Crystal, Symmetry, Method, Average transport spin polarization P (phonon scattering only) [%], Maximum current spin polarization in any direction (electron–phonon scattering only) [%], Magnitude of the mean spin polarization P of the phonon-limited conductivity [%], "ρel-ph (T = 300 K, lowest-resistivity direction) [μΩ-cm]"
cubic Fe₁₀GaB₃, Fm-3m, PBEsol, 63, 63, 63, 120.79
tetragonal Fe₆AlGe, P4/mmm, PBEsol, 40, 40, 40, 17.64
monoclinic Fe₃Pd₄, C2/m, PBEsol, 96, 97, 96, 2.88
trigonal Fe₅Ge, P-3m1, PBEsol, 42, 58, 42, 23.84
tetragonal GdCo₄B₄, P4₂/nmc, PBEsol, 36, 36, 36, 62.49
hcp Co, P63/mmc, PBEsol, 85, 89, 85, 2.36
monoclinic Co₃Pt₇, C2/m, PBEsol, 40, 48, 40, 9.41
trigonal Co₂Al, P-3m1, PBEsol, 85, 89, 85, 13.52
Co2FeGa, Fm-3m, PBEsol, 89, 89, 89, 6.09
hexagonal Fe₆Si₂B, P-62m, PBEsol, 86, 88, 86, 18.68
orthorhombic MnCoSi, Pnma, PBEsol, 72, 84, 72, 45.84
tetragonal Co₂B, I4/mcm, PBEsol, 78, 84, 78, 11.40
kagome FeSn, P6/mmm, PBEsol, 24, 33, 24, 14.89
L10 NiPt, -, PBEsol, 56, 58, 56, 4.18
triclinic Ni₄Pt₇, P-1, PBEsol, -1, 16, 1, 17.57
Gd2Os3Al, P63/mmc, PBEsol, 19, 21, 19, 154.24